Calculated properties

Formula & Case & Method & Remark & Result \\
\hline
clean InAs(111)B-2×2 & reaction Zn(C2H5)2(g) → ZnC2H5* + C2H5* (dissociative adsorption) at two atoms of one trimer (bare As and bare As), 1.92 nm² cell & RPBE//r²SCAN+rVV10 & not checked against measurements & adsorption energy before reaction (negative if bound) 0.50 eV; reaction energy (from the separated reactants to the product) -0.09 eV \\
tetragonal HfO$_2$:Al,V (P42/nmc, 9.38% Al and 9.38% V relative to all cations) & unstressed, disorder represented by a single Hf$_{26}$Al$_3$V$_3$O$_{64}$ quasirandom cell & PBEsol & the same calculation in r2SCAN+rVV10 missed its lab check; the tetragonal cell is distorted, and is tetragonal only on average & mean static permittivity (at fixed strain) 28.0; lowest principal static permittivity (at fixed strain) 18.8; middle principal static permittivity (at fixed strain) 26.1; highest principal static permittivity (at fixed strain) 39.2 \\